DFT results

Bi6MgO16S2 [C2], iron replacing magnesium (FeMg); r2SCAN with HSE06 band edges; N_unpaired (q = +2): 4; N_unpaired (q = +1): 5; N_unpaired (q = 0): 4
Ga2InAs3 [Cc], native arsenic interstitial (As_i); r2SCAN+rVV10 with HSE06 band edges; N_unpaired (q = +1): 0.00; N_unpaired (q = 0): 1
rhombohedral LaAlO3 [R-3c], Cl on O's site; r2SCAN with HSE06 band edges (remark: further charges may be stable); N_unpaired (q = +1): 0.00; N_unpaired (q = 0): 1
scheelite-type strontium molybdate(VI) [I41/a], chlorine replacing oxygen (ClO); r2SCAN with HSE06 band edges; N_unpaired (q = +1): 0.00; N_unpaired (q = 0): 1
CuLa3GeS7 [P63], zirconium replacing lanthanum (ZrLa); r2SCAN with HSE06 band edges (remark: further charges may be stable); N_unpaired (q = +1): 0.00; N_unpaired (q = 0): 1; N_unpaired (q = -3): 0.00
BeZn3O4 [Pmn21], native oxygen interstitial (O_i); r2SCAN with HSE06 band edges (remark: further charges may be stable); N_unpaired (q = +1): 1; N_unpaired (q = 0): 0.00; N_unpaired (q = -2): 0.00
GaSr3N3 [P63/m], nitrogen vacancy (VN); r2SCAN with HSE06 band edges (remark: further charges may be stable); N_unpaired (q = +2): 1; N_unpaired (q = +1): 0.00
Ba2Ge [Pnma], boron replacing germanium (BGe); r2SCAN with HSE06 band edges (remark: further charges may be stable); N_unpaired (q = +2): 1